Simulation summary

Boltzmann equation in r2SCAN+U, with Cs's mass set to 23 run on orthorhombic Cs1 Cu1 O2 (space group Cmcm), temperature: 300, mass of: Cs, mass: 23.0 finished: off-diagonal fraction of the phonon thermal conductivity at 300 K in an r2SCAN+U BTE calculation with the mass of one atomic species changed = 6.29 %, τ_4ph⁻¹/τ_tot⁻¹ of heat-carrying modes (300 K, BTE, r²SCAN+U, modified mass for one element) = 18.0 %, phonon MFP at 50% κL accumulation at 300 K from the r2SCAN+U BTE with the atomic mass of one element modified = 8.2 nm, a-axis lattice thermal conductivity at 300 K (BTE, r2SCAN+U, atomic mass of one element modified) = 1.41 W/m·K, lattice thermal conductivity along the b axis at 300 K (BTE, r2SCAN+U) with the atomic mass of one element modified = 1.55 W/m·K, c-axis lattice thermal conductivity at 300 K from the Boltzmann transport equation in r2SCAN+U with the atomic mass of one element modified = 10.47 W/m·K
r2SCAN meta-GGA run on orthorhombic Ba1 Ni2 P3 (space group Cmcm) finished: magnetic moment per atom = 0.0 μ_B/atom
r2SCAN meta-GGA run on Bi2MnScO6 (space group C2/c) finished: calculated E_gap = 1.6 eV
r2SCAN meta-GGA run on tetragonal Pd4 Sb2 Sr1 (space group P42/mnm) finished: incompressibility = 107 GPa
r2SCAN meta-GGA run on HfTi5N4 (space group C2/m) finished: elastic shear modulus = 126 GPa, E = 316 GPa
r2SCAN meta-GGA run on trigonal Ni2 Se3 (space group P-31c) finished: magnetic moment per atom = 0.1 μ_B/atom
r2SCAN+rVV10 run on monoclinic Cl3 Nd5 O10 Te2 (space group C2/m) finished: atomic volume = 18 A^3/atom
r2SCAN meta-GGA run on (10-11) hexagonal Ga3 O1 Ti5 surface (space group P63/mcm) finished: surface energy σ = 1.9 J m⁻²
r2SCAN meta-GGA run on filled β-Mn-type Mo3Pd2N finished: magnetic moment per atom = 0.0 μ_B/atom
r2SCAN meta-GGA run on cubic Al4 Ba1 Sm1 (space group F-43m) finished: logarithmic moment ω_log of the Eliashberg spectral function at the r2SCAN level = 14.5 meV, intrinsic London penetration depth calculated with r²SCAN = 59 nm, ξ_clean (r²SCAN) = 485 nm, superconducting gap variation over the Fermi surface (r2SCAN) = 28 %, twice the first moment of the Eliashberg function α²F(ω) in r2SCAN = 177 meV²
r2SCAN meta-GGA run on KDySe4 (space group P4/nbm) finished: ε∞ (r2SCAN) = 6.70
r2SCAN+rVV10 run on (301) orthorhombic Cl2 Hg1 surface (space group Pnma) finished: surface energy σ = 0.3 J m⁻²